First-principles data

Fr4CrS4 (P42/nmc) by r2SCAN+rVV10 => Cr-site μ_spin magnitude (incl. SOC) 1.82 μ_B
TaUSrO₆ (P-31c) by r2SCAN+U => E_form -3.42 eV atom⁻¹
ThAuNaSe₃ (Cmcm) by r2SCAN+rVV10 => magnitude of C_Q(Th) 847 MHz, highest-frequency Th NQR line 238 MHz
Co2AsP (P21/m) by r2SCAN => N_3d(E_F) of Co in states/(eV·Co atom) 0.40, N_4s(E_F) of As in states/(eV·As atom) 0.036, N_4p(E_F) of As in states/(eV·As atom) 0.18, N_3p(E_F) of P in states/(eV·P atom) 0.15
GaLaSb₂ (P6/mmm) by r2SCAN+rVV10 => Re(ε) at 633 nm -1.6, imaginary part of the relative permittivity at 633 nm 17
ZnFeSiO4 (Cmcm) by r2SCAN+U => bulk elastic modulus 158 GPa
Zr₃Te₄ (P6₃/m) by r2SCAN+rVV10 => small-sphere absorption in water over the 400–700 nm range 17 μm²/μm³, small-sphere absorption in water over the 700–1350 nm range 11 μm²/μm³
TaRu₃Ba₄O₁₂ (R-3m) by r2SCAN => rate of change of the band gap with pressure -17.4 meV/GPa, calculated bandgap volume deformation potential α_V 2.35 eV, calculated slope of the minimum direct gap vs. ln(V/V_0) 1.79 eV, volume dependence of the magnetic moment, ∂ln m/∂ln V 1.49, bulk modulus under hydrostatic loading 135 GPa